Computed values

| formula | symmetry | system | method | remark | result |
|---|---|---|---|---|---|
| Ba2F2BrI | P4mm | Te substituting for Br, 1 in 4 | r2SCAN | doubtful: two programs disagree under PBEsol | maximum site-projected spin moment 0.717 μB |
| tetragonal TiNbNi2Si4 | P4mm | As_Si (site 2 of 3), 1 in 16 | HSE06 | - | electronic DOS in a window of about ±0.4 eV centered on the Fermi energy 0.262 states/eV per atom; spin polarisation in the vicinity of the Fermi level -9.63 %; net spin magnetization integrated over the cell 6.616 μB; maximum site-projected spin moment 0.589 μB |